First-principles data

* an adlayer of CH3 on Si-terminated hexagonal MoSi2(10-11), 1.07 nm² cell: rev-vdW-DF2 (remark: not checked against measurements; the surface itself rearranges; at best metastable in rev-vdW-DF2) E_ads per adsorbate at 12.2 nm⁻² (average, negative = bound) -1.79 eV
* C2H5 adsorbed on Si-terminated TiSi(210) (axes b < c < a): optB88-vdW//rev-vdW-DF2 (remark: the same calculation in rev-vdW-DF2 missed its lab check) E_f (vs. CH4(g), H2(g)) 1.04 eV
* non-crystalline InGaZnO4 formed by cooling at 270 kelvin per picosecond, O atom (bonded to 2 In and 1 Ga; 3.47 Å from the defect) at an O vacancy holding one H (charge -1; as H on metal; the missing O was bonded to 2 In and 2 Zn; nearest metals Zn at 1.9 Å, In at 2.0 Å, In at 2.5 Å, Zn at 2.8 Å and In at 3.5 Å): DFT-r2SCAN (remark: not checked against measurements; a learned potential made the glass; metals trap two of the electrons, and in HSE06 such forms are almost never as stable as charge +1; includes a lasting rearrangement of the glass; without the cell's charged background, about 0.2 eV higher per unit of positive charge; with the core hole its sign may differ) initial-state ΔBE(O 1s) vs. the O mean in the defect-free film -0.08 eV, initial-state oxygen 1s core-electron binding energy minus that of the same atom without the defect -0.21 eV
* Ge-doped monoclinic Hf0.5Zr0.5O2 (P21/c) with 6.25% of cation sites substituted, epitaxial constraint: polar phase (001), biaxial strain -2%, orientation of lowest energy for this phase, 1 SQS, Hf15Zr15Ge2O64: r2SCAN+rVV10 (remark: not checked against measurements) minimum pseudocubic lattice parameter 4.917 Å, intermediate axis length of the pseudocubic unit cell 5.172 Å, longest pseudocubic lattice parameter 5.342 Å
* amorphous HfO2 with 6.7 OH/nm², reaction O-H* + HfCp(NMe2)3 → O-Hf(C5H5)(NMe2)2* + HNMe2 (HfCp(NMe2)3 = (cyclopentadienyl)tris(dimethylamido)hafnium) at a full inhibitor layer of butylphosphonic acid (bound by BuPO3H2 + OH* → PC4H10O3* + H2O; 3.3 per nm²), less one molecule per cell,, supercell area of 1.19 nm²: HSE06-D3(BJ)//r2SCAN+rVV10 (remark: not checked against measurements; one patch of a glass that a learned potential made) reaction energy before product desorption, relative to the separated reactants -1.29 eV, ΔEr for non-interacting reactants going to non-interacting products -1.32 eV
* ZrNi2Si2 (I4/mmm), r2SCAN structure: PBEsol + Boltzmann transport with a constant relaxation time (remark: the same calculation in r2SCAN missed its lab check on Hall coefficients for a constant mean free path) ordinary RH at 295 K (H ∥ a, low-field limit, negative if electron-like) 1.53 ×10⁻¹⁰ m³/C, ordinary weak-field Hall coefficient at 295 K with the field along the c axis (negative for electron-like carriers) 0.230 ×10⁻¹⁰ m³/C, 295 K ordinary Hall coeff. (low field, avg. over directions, − for electrons, + for holes) 1.10 ×10⁻¹⁰ m³/C
* 4H-SiC (P63mc), Be on C's site, on the 2a site with 4 Si neighbours at a mean 1.89 Å: DFT-HSE06 (remark: the host's gap may be too narrow) transition level (2+/0) above Ev 1.12 eV, transition level (2+/0) below Ec 2.02 eV, acceptor level (0/−) above Ev 1.67 eV, acceptor level (0/−) below Ec 1.47 eV, double acceptor level (−/2−) above Ev 2.22 eV, double acceptor level (−/2−) below Ec 0.92 eV; vs lab value: SiC (6H, P63mc): defect level above the valence band 0.6 eV (for Be, acceptor, deep Be centres with adjacent C vacancy), defect level above the valence band 600 meV (for Be, 300 to 1000 K, acceptor, second of two levels, Hall data); SiC (phase not stated): defect level above the valence band 0.42 eV (for Be, Hall mobility, acceptor, one of two levels of double acceptor, simplified analysis, Hall measurements)
* Al3Sc (Pm-3m, cubic), argon trapped by the scandium vacancy, 12 Al neighboring Ar, counting the cost of forming the Sc vacancy, chemical potentials from gas-phase Ar and elemental Sc: RPBE on rescaled r2SCAN geometries (remark: not checked against measurements) dissolution energy neglecting zero-point vibrations 6.22 eV, E_sol incl. r2SCAN ZPE 6.26 eV
* bare Rh(111), N atom (in N2; bonded to N, and to Rh of the surface) of reacted N2O (split into N2 (on Rh) and O (on Rh)), coverage 1.01 per nm²: RPBE ΔSCF on r2SCAN+rVV10 geometries (remark: other products may be lower) N 1s binding energy (referenced to the Fermi level, calibrated to one measured line) 400.29 eV
* reaction GeHBr3(g) → GeBr3(g) + H(g): PBE0-D3(BJ)//ωB97X-D3(BJ) (remark: not checked against measurements) 0 K bond dissociation energy 2.99 eV
* amorphous Ga-Zn oxide (Ga:Zn = 1:1), O atom (bonded to 4 Zn; 2.87 Å from the defect) at an O vacancy holding two H (charge 0; as two H on metals; the missing O was bonded to 2 Ga and 2 Zn; nearest metals Ga at 1.9 Å, Zn at 2.3 Å, Zn at 2.7 Å, Zn at 3.0 Å and Ga at 3.0 Å): DFT-r2SCAN (remark: not checked against measurements; a learned potential made the glass; with the core hole its sign may differ) initial-state ΔBE(O 1s) vs. the O mean in the defect-free film 0.14 eV, initial-state oxygen 1s core-electron binding energy minus that of the same atom without the defect 0.02 eV
* Ge(100)-(2×1):Cl with one Cl on each dimer atom, etch step H(g) → H (on its neighbour Ge), with the surface's Ge-Ge parted (the first reaction of H• near the Ge-Ge back bond of (*Ge)2GeCl2; once the site has reacted with 1 Cl2), cell area 1.28 nm²: HSE06-D3(BJ)//r2SCAN+rVV10 with a ωB97M-V cluster correction (remark: not checked against measurements; includes the strain of a crowded layer) pre-reaction adsorption energy, negative for a bound state 0.00 eV, ΔE from the separated reactants to the product -1.06 eV
* W atom adsorbed on free-standing graphene containing a divacancy with 4 O-for-C substitutions around its edge, adatom at its adsorption site, supercell with 70 sheet atoms: r2SCAN+rVV10 work function of the atom-bearing side 3.96 eV
* gas-phase ion-pair formation e⁻ + GeMe3(OSiMe3) → GeMe3⁺ + OSiMe3⁻ + e⁻: PBE0-D3(BJ)//ωB97X-D3(BJ) (remark: not checked against measurements) thermochemical threshold Eth(0 K) 8.13 eV
* gas-phase dissociative ionization e⁻ + ZrCl(OMe)2 → Zr(OMe)2 + Cl⁺ + 2 e⁻: ωB97M-V//ωB97X-D3(BJ) (remark: not checked against measurements; a ground state's spin is unsure; spin-contaminated) thermochemical threshold Eth(0 K) 18.42 eV
* CoSi2 (Fm-3m, cubic), copper diffusing by the vacancy mechanism, on the Si sublattice, in a pair with one Si vacancy: optB86b-vdW on r2SCAN geometries (remark: the same calculation in r2SCAN missed its lab check; a structure wasn't relaxed in its final electronic state) activation energy of diffusion at a fixed vacancy concentration 1.24 eV
* Si (Fd-3m, cubic), (111) cleavage with H occupying interstitial sites on the fracture plane, H at the cleaved surface after relaxation, H areal density 3.9 nm⁻², i.e. 1 per 2 in-plane primitive cells, uncharged cell, interlayer spacing 2.36 Å at the cut: DFT-r2SCAN Bader charge on H -0.63 e, closest H-Si contact 1.492 Å, z(H) − z(topmost host atom) 1.49 Å, atomic magnetic moment of hydrogen 0.00 Bohr magnetons
* C (Fd-3m), Sb on C's site, charge +1, atom: C with 4 C at 1.51 to 1.57 Å, 2.6 Å from the defect: PBEsol ΔSCF on r2SCAN geometries (remark: such values missed their lab check) ΔEB(C 1s) relative to the perfect crystal 1.01 eV
* an isolated pair of neutral As and Ir atoms, lowest electronic state found, spin-unrestricted: scalar-relativistic r2SCAN difference between the numbers of majority- and minority-spin electrons at 0.8 Å 2, difference between the numbers of majority- and minority-spin electrons at 0.9 Å 2, difference between the numbers of majority- and minority-spin electrons at 1 Å 2, difference between the numbers of majority- and minority-spin electrons at 1.1 Å 2, difference between the numbers of majority- and minority-spin electrons at 1.2 Å 0.00, difference between the numbers of majority- and minority-spin electrons at 1.3 Å 0.00
* MoCp(CO)2(NO) adsorbed on Mo(110) precovered with 4.6 H per nm², A = 1.75 nm²: r2SCAN+rVV10//rev-vdW-DF2 (remark: the same calculation in rev-vdW-DF2 missed its lab check on clean surfaces) adsorbate binding energy (negative = attractive) -6.73 eV
* amorphous-phase In2O3, O atom (bonded to 4 In; 3.10 Å from the defect) at an O vacancy (charge +2; the missing O was bonded to 4 In; nearest metals In at 2.5 Å, In at 2.6 Å, In at 2.6 Å, In at 2.8 Å and In at 3.3 Å): DFT-r2SCAN (remark: not checked against measurements; a learned potential made the glass; without the cell's charged background, about 0.2 eV higher per unit of positive charge; with the core hole its sign may differ) initial-state ΔBE(O 1s) vs. the O mean in the defect-free film 0.55 eV, initial-state oxygen 1s core-electron binding energy minus that of the same atom without the defect 0.28 eV
* Al (Fm-3m, cubic), self-supporting film (orientation (111), thickness 2.99 nm), 13-atomic-layer-thick film: DFT-r2SCAN (remark: this method missed its lab check on elements' work functions) electron work function 4.08 eV
* gaseous W(OMe)3, name: trimethoxotungsten: B2GP-PLYP-D3(BJ)//ωB97X-D3(BJ) (remark: not checked against measurements) first vertical ionization energy 6.17 eV, adiabatic ionization potential 5.25 eV
* SiH2Cl2 adsorbate on an unpassivated Si0.5Ge0.5(100) substrate, p(2×2) buckled-dimer reconstruction, coverage 0.82 per nm², reacted: split into SiH2Cl (on Ge) and Cl (on Si), 1 Si-Cl bond opened: r2SCAN+rVV10 (remark: this method missed its lab check; one random arrangement of the alloy; other products may be lower) reaction energy for chemisorption from the gas, with reaction at the surface (negative = exothermic) -2.03 eV